Simulation summary

Formula, Method, Valence band offset of the film with respect to the substrate [eV], Conduction band offset of the film with respect to the substrate [eV]
MoSe2 (0001) (P6_3/mmc) covered by Ba2SnO4 (001) (I4/mmm), r2SCAN+rVV10 with HSE06 band edges, -0.0805, 2.94